Calculated properties

Formula	Symmetry	Case	Theory	Remark	ZPE-uncorrected E_bind(S_i–vacancy) with attraction taken as positive [eV]	Trapping energy of interstitial sulfur at the vacancy (positive if trapping is favourable, including r2SCAN zero-point energy) [eV]
VSi2	P6222	S trapped at a vacancy of Si, S next to 5 V and 7 Si	r2SCAN+rVV10 on rescaled r2SCAN geometries	not checked against measurements	6.91	6.92